Computed values

formula; case; theory; remark; E_f at the most stable site (q = +2) [eV]; E_f at the most stable site (q = 0) [eV]
low-density a-InGaZnO4 containing one V_O, ρ = 5.53 g cm⁻³; structure 8, 168 atoms per cell, E_F = E_C, μ = ½E(O2); DFT-r2SCAN; "a learned potential made the glass; not checked against measurements"; 2.64; 2.80